## BPSG (Si<sub>28</sub>B<sub>6</sub>P<sub>4</sub>O<sub>75</sub> model, Si:B:P = 14:3:2), reaction B-O + HBr → B-Br + H-O of one molecule with one B-O bond, in the product state for a representative 1.38 Å B–O bond, attacked B coordinated by 3 O, leaving O by 1 B and 1 P at 142° to the bond
r²SCAN+rVV10 results
remark: the glass is a bond-switching model
distance of the departing oxygen atom from the attacked boron atom: 2.47 angstrom
separation between the B under attack and the incoming molecule's Br: 1.95 angstrom
separation between the incoming molecule's Br and the transferred H: 3.56 angstrom
internuclear distance r from the migrating H to the leaving-group O: 0.99 angstrom